Simulation summary

Task: estimate the r²SCAN result for Pb2HgSn3Se6 (C2/m, #12).
Answer: shortest Sn nearest-neighbour distance 2.711 Å and maximum distance from Sn to its first-shell neighbors 3.483 Å

Q: What does r²SCAN give for ordered Si0.5Sn0.5 (Cm, #8)?
A: The shortest Sn nearest-neighbour distance is 2.599 Å and the maximum distance from Sn to its first-shell neighbors is 2.822 Å.